## Zn2MgAs2 (space group P-3m1, No. 164), electrons
r2SCAN with spin–orbit coupling results
remark: The undoped crystal's own electrons and holes change the coefficient by 10 μV/K or more up to 10¹⁸ per cm³ at 600 K and up to 10¹⁹ at 900 K, and the second set's often at heavier doping and lower temperature too. Those values hang on the gap, and on giving electrons and holes the same relaxation time. r2SCAN usually makes a gap too narrow. HSE06 gives these bands a gap of 0.58 eV
300 K Seebeck coefficient when doped to 1e+18 carriers per cubic centimeter: -445 uV/K
300 K Seebeck coefficient when doped to 1e+19 carriers per cubic centimeter: -251 uV/K
300 K Seebeck coefficient when doped to 1e+20 carriers per cubic centimeter: -92 uV/K
300 K Seebeck coefficient when doped to 1e+21 carriers per cubic centimeter: -31 uV/K